DFT results

delafossite AgAlO2 (space group R-3m), ε_[0001] = -3.6%, uniaxial by GGA-PBEsol → uniaxial stress, positive in tension -18.40 GPa
Li2PbSn intermetallic (space group P4/mmm), ε_[110] = -1.5%, uniaxial by GGA-PBE → uniaxial stress, positive in tension -0.666 GPa
tetragonal PbTiO3 (space group P4mm), +3% uniaxial strain along [110] by GGA-PBEsol (remark: doubtful) → uniaxial stress, positive in tension 5.595 GPa
BiGaGe2Te5 (space group P3m1), +3% [1-100] uniaxial strain, lateral dimensions fixed by r2SCAN+rVV10 → uniaxial stress, positive in tension 1.059 GPa
HfTiO4 (space group C2/m), +3% uniaxial strain along [010], other dimensions held by GGA-PBEsol → uniaxial stress, positive in tension 8.449 GPa
ReWMo2O12 (space group I4mm), +1.2% uniaxial strain along [001] by GGA-PBEsol → uniaxial stress, positive in tension 1.623 GPa
CoCu (space group P-6m2), +0.8% uniaxial strain along [11-20] by GGA-PBEsol (remark: doubtful) → uniaxial stress, positive in tension 1.661 GPa
manganese nickel nitride Mn3NiN (space group P4/mmm), ε_[110] = -0.5%, uniaxial by GGA-PBEsol (remark: doubtful) → uniaxial stress, positive in tension -1.704 GPa
PdPtSn8 intermetallic (space group C222), ε_[100] = +3%, uniaxial by GGA-PBE → uniaxial stress, positive in tension 2.130 GPa
strontium iron copper oxide Sr2FeCuO6 (space group Fm-3m), +2.4% [111] uniaxial strain, lateral dimensions fixed by GGA-PBEsol (remark: doubtful) → uniaxial stress, positive in tension 5.822 GPa
BiSbTe3 (space group P2/m), ε_[010] = +3%, uniaxial by PBE+D3(BJ) → uniaxial stress, positive in tension 1.450 GPa
2H delafossite AlCuO2, ε_[0001] = -4.5%, uniaxial by GGA-PBEsol (remark: doubtful) → uniaxial stress, positive in tension -24.98 GPa